HSE06 on r2SCAN geometries predicts that a Ga atom (bonded to 4 O; 3.48 Å from the defect) at interstitial H (charge -1; as a hydroxyl; nearest metals Zn at 2.3 Å, In at 2.5 Å, In at 2.6 Å, In at 3.0 Å and Ga at 3.5 Å) in a-InGaZnO₄ (low density, 5.53 g/cc) (remark: such values missed their lab check; a learned potential made the glass; metals trap two of the electrons, and in HSE06 such forms are almost never as stable as charge +1; includes a lasting rearrangement of the glass) has a ⁷¹Ga quadrupole coupling C_Q (eQV_zz/h) of -24.3 MHz.